Simulation summary

* orthorhombic HfNb3Si4 [Pmmn, no. 59]: r2SCAN meta-GGA DOS near EF (about ±0.4 eV) 0.442 states/eV per atom
* Pt3Cd3In2 [Pmm2], -1% uniaxial strain along [010]: DFT (PBE) longest Cd bond length in the first coordination shell 3.192 Å, average transverse strain 0.390 %
* orthorhombic NbO10Ta3 [Pmm2, no. 25]: PET-OMat-S (machine-learned potential) V/N 12.9 Å^3/atom
* monoclinic Ge3N8Si2Sn [C2, no. 5]: PET-MAD-S 1.6 (machine-learned potential) heat of formation -0.40 eV per atom